Calculated properties

Formula; Symmetry; System; Theory; Remark; Result
nitrided SiO2 on 4H-SiC(11-20); -; "N atom (bonded to 3 Si at 1.76 to 1.79 Å; 1.8 Å from the defect's centre; 0.9 Å into the 4H-SiC from the interface) at a Si dangling bond (backed by two C and one N) (charge 0; spin moment 1 μB; 0.7 Å into the 4H-SiC from the interface) in a stack"; r2SCAN ΔSCF on HSE06 geometries; "atoms' shifts narrowly missed their lab check; one small model of the interface; the mean of any spin-split line"; EB(N 1s, with defect) − EB(N 1s, same atom without defect) -0.03 eV
CHF3/α-cristobalite SiO2(101), single-silanol density 4.9 nm⁻²; -; adsorbed without dissociation, 0.61/nm²; RPBE-D3//r2SCAN+rVV10; the same calculation in r2SCAN+rVV10 missed its lab check; adsorption energy, defined as E(adsorbate/surface) − E(surface) − E(free adsorbate) -0.22 eV
hexagonal La2O3; P-3m1; Cr on La's site, with the pure elements as reservoirs; r2SCAN with HSE06 band edges; not checked against measurements; "midgap formation energy 4.47 eV; defect charge state q (EF at midgap) 1 e"
gas-phase reaction PBr3 → PBr2 + Br; -; -; ωB97M(2)//PBE0-D3(BJ); -; DH_298 (bond dissociation enthalpy) 251.5 kJ/mol
an adlayer of NH3 on Al-terminated RuAl(100); -; 1.07 nm² cell; harmonic free energies on rev-vdW-DF2; "not checked against measurements; rough, and ignores reactions"; "θeq(200 °C, 10 Pa NH3) 0.0 per nm²; θeq(300 °C, 10 Pa NH3) 0.0 per nm²; θeq(400 °C, 10 Pa NH3) 0.0 per nm²"
the reaction SiHCl2* → SiCl2* + H* on Si-terminated TiSi(210) (axes b < c < a); -; -; r2SCAN+rVV10//rev-vdW-DF2; the same calculation in rev-vdW-DF2 missed its lab check; transition-state energy relative to the adsorbed reactant 0.47 eV
self-trapped holes (a peroxide at charge +2) in amorphous In-Ga-Zn oxide (In:Ga:Zn = 2:1:1); -; on atoms within a few Å of an O site at the top of the valence band, originally bonded to Zn at 1.98 Å, In at 2.15 Å, In at 2.17 Å, In at 2.32 Å, Fermi level at the conduction band minimum, against the perfect film; HISS; "a learned potential made the glass; not checked against measurements, and a related check on crystals missed; a single hole may be bound too weakly; one site in one model; a lower form of another sort isn't counted"; E^f (q = +1) 2.07 eV
an isolated pair of neutral P and Rb atoms; -; lowest electronic state found, relative to the separate atoms; scalar-relativistic CCSD(T); not checked against measurements; "interatomic potential at 0.2 Å 10373.1 eV; interatomic potential at 0.25 Å 6391.3 eV; interatomic potential at 0.3 Å 4159.3 eV; interatomic potential at 0.35 Å 2855.7 eV; interatomic potential at 0.4 Å 2055.5 eV; interatomic potential at 0.45 Å 1526.9 eV"